Computed values

- rutile TiO2 [P42/mnm], Mg on Ti's site next to Mg on Ti's site, charge -1, spin 1/2, about C1 symmetry, nucleus: Ti with 6 O at 1.73 to 2.14 Å, 3.98 Å from the atom with the most spin: r2SCAN on HSE06 geometries (remark: this charge is never the stable one; in a test radical the isotropic part was over 25% off the all-electron value) isotropic ⁴⁷Ti hyperfine coupling a -1.41 MHz, axial ⁴⁷Ti hyperfine coupling b (A∥ = a + 2b) -0.31 MHz
- (101) surface of α-cristobalite SiO₂ with 4.9 Q³ silanols/nm², band of the bend of OH bonded to Si (mixed with the Si-O stretch of OH bonded to Si; motion of the slab's own bonds; 3 modes per cell) at the reacting site before the step O-H* + Hf(OiPr)4 → O-Hf(OiPr)3* + iPrOH, supercell cross-section 1.6 nm²: r2SCAN+rVV10 (remark: not checked against measurements) infrared intensity (per cell, field normal to the surface) 6.5 km/mol
- hydroxylated α-Al2O3(0001), with 15.3 bridging OH per nm², reaction O-H* + B(OiPr)3 → O-B(OiPr)2* + iPrOH (first ligand exchange), 1.37 nm² cell: r2SCAN+rVV10 length of the new B-O bond in the product 1.35 Å
- OsAl [Pm-3m], W migration by the vacancy mechanism, on Al's site, paired with a vacancy of Al: DFT (r2SCAN) (remark: this method missed its lab check) activation energy of diffusion at a fixed vacancy concentration 5.74 eV
- clean (0001) surface of ruthenium, one impact of a neutral 50 eV Ar atom, at normal incidence, lateral offsets 0.77 Å from Ru at the top and 1.30 Å from Ru 2.0 Å down from the top, surface at 0 K, at F_max on the projectile: DFT (r2SCAN) (remark: not checked against measurements; one trajectory, not a mean) potential energy (relative to the slab at rest and the projectile far away) 27.86 eV
- vacuum-separated HfO₂ (001) slab containing 6 cation planes and constructed from the tetragonal structure (space group P42/nmc), indices based on a 3.6 × 3.6 × 5.2 Å unit cell, +3% in-plane biaxial strain, no adsorbates: r2SCAN on r2SCAN+rVV10 geometries (remark: not checked against measurements; it may have no barrier to the lower form; only metastable) surface energy (mean of both faces, relative to the equally strained crystal) 1.23 J/m², energy relative to the bulk monoclinic (P21/c) phase without strain 587.8 meV per cation, magnitude of the difference between its faces' vacuum levels 0.00 eV
- amorphous InGaO_x (In/Ga = 1/1), In atom (bonded to 5 O; 3.53 Å from the defect) at an O vacancy holding one H (charge +1; as H on metal; the missing O was bonded to 1 In and 2 Ga; nearest metals Ga at 1.6 Å, In at 2.1 Å, Ga at 2.1 Å, In at 3.5 Å and Ga at 3.7 Å): DFT (r2SCAN) (remark: such values missed their lab check, which had only other elements; a learned potential made the glass) quadrupole coupling C_Q of ¹¹⁵In -263 MHz, field-gradient asymmetry η 0.58
- dissociation of adsorbed CH₃CCCCH₂ into adsorbed CH₃CC and CH₂C on the Al/Rh-terminated RhAl(110) surface bearing 4.9 AlCl per nm², cell cross-section 1.01 nm^2: optB88-vdW//rev-vdW-DF2 (remark: the same calculation in rev-vdW-DF2 missed its lab check on clean surfaces' barriers; an adsorbed state may be short-lived) activation barrier from the adsorbed reactant 1.13 eV
- interstitial O near the interface of monoclinic HfO2(001) on amorphous SiO2, 0.3 Å into the monoclinic HfO2 from interface 2, bonded to 2 Si at charge +2, bonded to 2 Si at charge -2, Fermi level at the VBM of monoclinic HfO2, against O2 molecules: HISS (remark: one site in one model; the defect moves or rebonds away from this site; its depth differs with its charge; not checked against measurements) formation energy (charge +1) -1.12 eV
- polar orthorhombic (Pca21) Hf0.5Zr0.5O2 with Si on 3.12% of the cation sites and Ce on 3.12% of the cation sites, stress-free, one quasi-random Hf15Zr15SiCeO64 cell: HSE06 on r2SCAN+rVV10 geometries (remark: not checked against measurements) calculated band gap (counting any defect levels) 3.96 eV
- amorphous indium gallium zinc oxide with an atomic ratio of In:Ga:Zn = 1:3:6, Zn atom (neighbours O at 1.88, 1.90 and 1.93 Å; nearest metal Zn at 2.84 Å; 2.27 Å from the defect) at an O vacancy (charge +2; the missing O was bonded to 1 Ga and 2 Zn; nearest metals Zn at 2.3 Å, Zn at 2.4 Å, Zn at 2.9 Å, Ga at 3.0 Å and Ga at 3.1 Å): DFT (r2SCAN) (remark: not checked against measurements; a learned potential made the glass; includes a lasting rearrangement of the glass; without the cell's charged background, about 0.2 eV higher per unit of positive charge; with the core hole its sign may differ) initial-state Zn 1s binding-energy shift (relative to its element's mean in the defect-free film) 0.68 eV, initial-state Zn 1s binding-energy shift (relative to the same atom without the defect) 0.66 eV
- Al diffusion along the coincidence interface of Rh(111) with Al-terminated α-Al2O3(0001), matched at 3:1 surface cells, rotated by 30°, Al2O3 strained by -2.2% and -2.2%: DFT-PBEsol (remark: the same calculation in r2SCAN missed its lab check; an idealized interface; the cell's two interfaces act on each other across the thin layer) segregation energy from its most stable site in bulk Rh (negative if bound) -0.36 eV
- amorphous indium gallium zinc oxide with an atomic ratio of In:Ga:Zn = 2:1:3, In atom (neighbours O at 2.06, 2.09, 2.21, 2.36 and 2.41 Å; H at 1.86 Å; nearest metal Zn at 3.11 Å; 1.86 Å from the defect) at interstitial H (charge -1; as H on metal; nearest metals In at 1.9 Å, In at 2.5 Å, In at 2.5 Å, Zn at 2.5 Å and Ga at 2.7 Å): HSE06 ΔSCF on r2SCAN geometries (remark: not checked against measurements; a learned potential made the glass; usually not the lowest form at this charge; without the cell's charged background, about 0.2 eV higher per unit of positive charge) core-level In 3d binding-energy shift (relative to its element's mean in the defect-free film) -0.28 eV
- tetragonal PbTiO₃ (001) (space group P4mm) grown on SrO-terminated SrRuO₃(001) and capped by SrO-terminated SrMoO₃(001), in short circuit, 17 cation planes thick, ending in TiO2, cubic perovskite SrRuO3 and cubic perovskite SrMoO3 strained to fit the film, abrupt single-domain model, polarized away from the top interface, planes counted from the interface that the polarization points away from: r2SCAN+rVV10 (remark: not checked against measurements) density of states at the Fermi level in cation plane 7 2.6e-06 per eV per cation, density of states at the Fermi level in cation plane 8 2.2e-05 per eV per cation, density of states at the Fermi level in cation plane 9 0.00013 per eV per cation, density of states at the Fermi level in cation plane 10 0.00021 per eV per cation, density of states at the Fermi level in cation plane 11 0.012 per eV per cation, density of states at the Fermi level in cation plane 12 0.0015 per eV per cation
- dinickel silicide [Pnma], Ir_Ni center, most favorable crystallographically distinct site, rich conditions limited only by the pure elements or spontaneous vacancies, no other intermetallics or compounds included: RPBE on r2SCAN geometries (remark: not checked against measurements) solution energy (Ni-rich, Ir from bulk Ir) 0.00 eV, solution energy (Si-rich, Ir from bulk Ir) -0.77 eV
- gas-phase dissociative electron attachment e⁻ + BH(tBu)2 → B(tBu)2 + H⁻: B2GP-PLYP-D3(BJ)//ωB97X-D3(BJ) (remark: not checked against measurements) thermochemical threshold energy at 0 K 3.80 eV
- bixbyite Y₂O₃(111) with 0.5 O nm⁻² substituted by S, starting from the clean surface, 1.94 nm^2 surface supercell: rev-vdW-DF2//r2SCAN+rVV10 shift of the vacuum level from the unmodified surface (against the potential deep in the slab) 0.31 eV
- wurtzite AlN [P63mc], O on N's site next to a vacancy of N, charge -2, Cs symmetry: RPBE at r2SCAN's lattice mean distance from O to 2 Al neighbours (for the defect's O) 1.818 Å
- C [Fd-3m], Mn on C's site, charge 0, spin 1/2, about D2d symmetry, nucleus: C with 4 C at 1.54 to 1.55 Å, 2.96 Å from the atom with the most spin, mean of 4 alike: r2SCAN on HSE06 geometries (remark: in a test radical the isotropic part was over 25% off the all-electron value) isotropic ¹³C hyperfine coupling a -1.00 MHz, axial ¹³C hyperfine coupling b (A∥ = a + 2b) 0.86 MHz
- wurtzite AlN with 2.08% of the anions replaced by As, variable-cell relaxation to zero stress, Al₄₈N₄₇As supercell, single-domain state: r2SCAN+rVV10 (remark: not checked against measurements) elastic constant C11 395 GPa, elastic constant C12 138 GPa, elastic constant C13 105 GPa, elastic constant C33 372 GPa, elastic constant C44 118 GPa
- Ag in place of one Ni atom 4.3 Å below the Al-terminated NiAl(100) surface: RPBE on rescaled rev-vdW-DF2 geometries (remark: the same calculation in rev-vdW-DF2 missed its lab check on pure metals; the clean slab may be magnetic; run without spin, though it may be magnetic) substitution energy (Ag taken from solid Ag, Ni returned to ferromagnetic solid Ni) 1.71 eV
- β-Si3N4(0001) with 6.0 NH2 and 6.0 NH per nm², band of the N-H stretch of NH bonded to Hf and Si (one mode per cell) at the reacting site after the step N-H* + N-HfCl3* → (N)2HfCl2* + HCl (earlier: HfCl4 binds at N-H and loses Cl as HCl), 1.5 nm² cell: DFT-PBEsol (remark: another conformer than in r2SCAN+rVV10; the product may have lower forms) mean length of the stretching bonds 1.030 Å
- gas-phase silylation WH2Cp2 + SiHCl3 → WH(SiCl3)Cp2 + H2: ωB97M-V//ωB97X-D3(BJ) Eckart tunneling factor at the highest transition state (100 °C) 1.2, Eckart tunneling factor at the highest transition state (200 °C) 1.1, Eckart tunneling factor at the highest transition state (300 °C) 1.1, Eckart tunneling factor at the highest transition state (400 °C) 1
- ferroelectric LiTaO3 [R3c], Fe on Li's site: hybrid DFT (HSE06) (remark: less sure for a partly filled d or f shell; the host's gap is unsure; this method missed its lab check) transition level above valence band (+4/+2) 0.82 eV, transition level below conduction band (+4/+2) 4.61 eV, transition level above valence band (+2/+1) 3.11 eV, transition level below conduction band (+2/+1) 2.31 eV, transition level above valence band (+1/0) 5.09 eV, transition level below conduction band (+1/0) 0.34 eV